Calculated properties

When ScLaPt2Al2 (P-3m1) (under an applied pressure of 8 GPa) is calculated with HISS, the frequency of the lowest Γ-point optical mode (negative values denote imaginary frequencies) is 81.35 cm⁻¹.
When NbVS3Te (P3m1) is calculated with rVV10, the net spin moment is 0.12 μ_B/atom.
When BaBeSbH (P3m1) is calculated with r2SCAN+D4 (remark: without LO-TO splitting), the top zone-centre optical mode is 1515 cm⁻¹.
When YAlOSe2 (P4/nmm) is calculated with TPSS, the directionally averaged hole effective mass (harmonic mean) is 0.443 m_e.